Computed values

Calculations on IrInO₄ in P2₁/c, monoclinic with hybrid DFT (HSE06) (remark: doubtful) yield a calculated VBM–CBM gap of 0.34 eV.
Calculations on YSeF (yttrium fluoroselenide) in P4/nmm, tetragonal with r2SCAN+D3(BJ)-ATM yield an effective mass of electrons of 0.40 m0.
Calculations on a neutral Ge vacancy (site 3 of 4) in SnGe5Si2 in Amm2 (32-atom cell, from the pure elements) with SCAN+rVV10 (remark: doubtful: it includes the strain energy of another functional's geometry) yield a defect formation energy of 1.61 eV.
Calculations on P substituting for Se (site 5 of 5) in HfPt2SSe5 in P3m1 (1 in 20) with r2SCAN+D3(BJ) yield a substitutional energy of 1.90 eV.
Calculations on the (100) facet of Rb₂NaZrOF₅ in I4mm, tetragonal (12.3 Å film) with DFT (r2SCAN) yield a ⟨d_NN⟩ of 2.229 angstrom, a z_max − z_min of the slab's atomic positions of 11.76 angstrom and a shortest interatomic contact of 1.859 angstrom.
With hybrid DFT (HSE06), we obtain for Li2SiTeO6 in R3 a calculated largest gap near E_F of 5.561 eV and a calculated HOMO-LUMO gap of 5.561 eV.
With DFT-PBEsol, we obtain for B substituting for Si in CaZrSi2O7 in C2 (1 in 6) a substitutional energy of 4.07 eV.
Calculations on Vac_{O}× in BaOsFeO₆ in P312, trigonal (27-atom cell, from the pure elements) with DFT (r2SCAN) (remark: doubtful: the cells may be in different spin or electronic states, so their differences needn't come from the stated change) yield a defect formation energy of 2.26 eV.
With optB86b-vdW, we obtain for Si_{As} in NaAg₂AsO₄ in I-42m, tetragonal (1 in 4) (remark: doubtful: the moment doesn't fit the electron count, so bands are partly filled on this k-mesh) a M_tot per cell of 0.795 μB and a maximum spin magnetic moment on a single atom of 0.070 μB.
Calculations on the (110) facet of TaWSi₄ in P4/mmm, tetragonal (6.8 Å film) with hybrid DFT (HSE06) yield a calculated VBM–CBM gap of 0.00 eV.
With r2SCAN+rVV10, we obtain for Co_{Ge} in chalcopyrite zinc germanium phosphide (1 in 8) a M_tot per cell of 1 μB and a maximum spin magnetic moment on a single atom of 1.062 μB.
With MACE-MPA-0 (machine-learned potential), we obtain for Y₂Sc₂In₂O in I4/mmm, tetragonal an elastic stiffness constant C44 of 31.13 GPa and a Hill-averaged Poisson ratio of 0.247.
Calculations on Hf_{Cu} in MgCu₂SiS₄ in Pmn2₁, orthorhombic (1 in 8) with hybrid DFT (HSE06) yield a calculated largest gap near E_F of 1.143 eV, a calculated HOMO-LUMO gap of 1.143 eV and a M_tot per cell of 1 μB. Measurements on undoped MgCu2SiS4 (orthorhombic, Pmn21) find a band gap of 3.2 eV.
With DFT-PBEsol, we obtain for TaMo₃Ru₁₀Co₂ in I4/mmm, tetragonal a volume of 13.5 Å³ per atom.
Calculations on ZrNb3Al2C2 in P3m1 with optB88-vdW (remark: doubtful: it includes the strain energy of another functional's geometry) yield a formation energy per atom of -0.64 eV per atom.
Calculations on a two-dimensional crystal of TeSe₂ with DFT (r2SCAN) yield an IP of 5.79 eV.
Calculations on the (11-20) facet of ordered In₀.₅Al₁.₅NAs in P3m1, trigonal (5.5 Å film) with DFT-PBEsol yield a ⟨d_NN⟩ of 2.096 angstrom, a z_max − z_min of the slab's atomic positions of 4.585 angstrom and a shortest interatomic contact of 1.803 angstrom.
Calculations on Rh_{S}× in Rh₃InPbS₂ in R-3m, rhombohedral (28-atom cell, from the pure elements) with hybrid DFT (HSE06) (remark: doubtful: it includes the strain energy of another functional's geometry) yield a defect formation energy of 2.77 eV.
With DFT (r2SCAN), we obtain for Vac_{Ga}× (5-fold site) in La₂Pt₄ZnGa₃ in P-4m2, tetragonal (30-atom cell) an average outward displacement of the defect's nearest neighbors of -0.066 angstrom and a maximum host-atom displacement of 0.287 angstrom.
With HSE06+D3(BJ), we obtain for Te substituting for Se (6-fold site) in rhombohedral Bi2Se3 in R-3m (1 in 21) a substitutional energy of 0.55 eV.
Calculations on ZrNi2In5 in I4/mmm with hybrid DFT (HSE06) (remark: doubtful: it includes the strain energy of another functional's geometry) yield a formation energy per atom of -0.27 eV per atom.
Calculations on the (100) facet of SrTcO₃ in C2/m, monoclinic (12.2 Å film) with r2SCAN+D3(BJ)-ATM yield an IP of 3.61 eV.
With hybrid DFT (HSE06), we obtain for Vac_{Si}× in LuCu₂Si₂ in I4/mmm, tetragonal (25-atom cell, from the pure elements) (remark: doubtful: it includes the strain energy of another functional's geometry) a defect formation energy of 1.94 eV.
Calculations on Ti substituting for Lu in zircon-type LuVO4 in I41/amd (1 in 6) with DFT (r2SCAN) yield a M_tot per cell of 1 μB and a maximum spin magnetic moment on a single atom of 0.746 μB.